First-principles data

monoclinic hafnium dioxide in P21/c, No. 14, Na_Hf, net spin 1 μB at charge -2 and 0 μB at charge -3 by DFT (r2SCAN) (remark: one charge is never the lowest (negative U); such values missed their lab check) => ħΩ (charge -2, -2/-3 configuration coordinate) 26 meV, relaxation energy in charge state -3, from the equilibrium geometry of charge state -2 1.45 eV, Huang–Rhys factor on the q = -3 potential energy surface, starting from the q = -2 structure 43, ħΩ (charge -3, -2/-3 configuration coordinate) 30 meV, PL band width W(0 K) for electron capture by the -2 state 0.60 eV